Formula & Space group & Functional & Remark & Mean voltage with Li down to 0.05 V by the RPA [V] \\
\hline
monoclinic MoO8V2 & C2/m & the RPA on a reaction (on r²SCAN's orbitals, with some energies from r²SCAN) & from its rivals & 1.62 \\
monoclinic NbS4W & Pm & the RPA on a reaction (on r²SCAN's orbitals, with some energies from r²SCAN+rVV10) & from its rivals & 1.58 \\